Calculated properties

[r2SCAN meta-GGA] BaMgBiF [P4/nmm], +2% biaxial strain in the (001) plane: energy relative to the unstrained cell = 4.314 meV/atom, mean in-plane stress, positive in tension = 1.252 GPa
[r2SCAN+D3(BJ)] 2H-vanadium(IV) telluride: density = 6.539 g/cm³, mean distance to the nearest neighbour = 2.705 Å, lattice constant a = 3.602 Å, lattice constant c = 13.84 Å, mean distance from the Te site to its 3 nearest neighbours = 2.705 Å
[r2SCAN meta-GGA] ordered Sc0.75Ga0.25N [I4/mmm], at 10 GPa: lowest optical phonon at the zone centre (negative if imaginary) = 120.7 cm⁻¹
[DFT (PBEsol)] Ag5 Ti1 [P4/mmm] (remark: without LO-TO splitting): highest zone-center phonon = 220 cm⁻¹
[r2SCAN meta-GGA] Ca4 P1 Sn1 [P4/mmm]: volume = 31 Å³ per atom
[BEEF-vdW] As1 In1 Sb2 Se2 Te4 [Pm] (remark: doubtful: the gap is so narrow that the bands may be crossed or inverted): calculated smallest direct gap = 0.437 eV
[r2SCAN meta-GGA] Mo1 Ru2 V3 [P4/mmm]: density = 9.141 g/cm³, mean distance to the nearest neighbour = 2.593 Å, lattice constant a = 3.009 Å, lattice constant c = 9.049 Å, mean distance from the Mo site to its 8 nearest neighbours = 2.595 Å
[vdW-DF3-opt2] LiIrTe2 [P63/mmc]: volume = 24 Å³ per atom
[TM] As1 N2 P1 V4 [P-6m2]: volume = 11 Å³ per atom
[PET-OMAD-S (machine-learned potential)] Sr2OTe [P4/nmm]: bulk modulus = 45 GPa
[PET-MAD-S 1.6 (machine-learned potential)] Hf1 Si6 V1 W1 [Fmm2]: lowest optical phonon at the zone centre (negative if imaginary) = 108.2 cm⁻¹
[r2SCAN meta-GGA] N2 O1 Ti2 [I4/mmm]: elastic constant C33 = 262.3 GPa, elastic constant C44 = 29.14 GPa, Poisson's ratio (Hill average) = 0.382, longitudinal speed of sound in a polycrystal = 8.617 km/s, transverse speed of sound in a polycrystal = 3.767 km/s, elastic Debye temperature = 523.5 K